Compound  Space group  System  Theory  Remark  E_surf [J m⁻²]
Ta5WMo4(110) surface  P4/mmm  6.8 Å thick film  r2SCAN+D3(BJ)  -  3.50
Ta2Sn(001) surface  I4/mmm  9.0 Å thick film  DFT (PBEsol)  -  3.58
RbAgS3(001) surface  C2/c  3.5 Å thick film  r2SCAN meta-GGA  -  0.15
KCl2(010) surface  C2/m  4.3 Å thick film  DFT (PBEsol)  -  0.24
Sr3CoC3N3(0001) surface  P6_3/m  8.0 Å thick film  N12-SX  doubtful: it includes the strain energy of another functional's geometry  0.65
Li5ReN4(010) surface  Pmmn  6.7 Å thick film  PET-OMat-S (machine-learned potential)  -  0.87
Al2B3P4As(11-20) surface  R3m  5.2 Å thick film  DFT-LDA  doubtful: it includes the strain energy of another functional's geometry  1.10
SrScHfPt2  I-4m2  (100) surface, 6.8 Å film  rev-vdW-DF2  doubtful: it includes the strain energy of another functional's geometry  1.45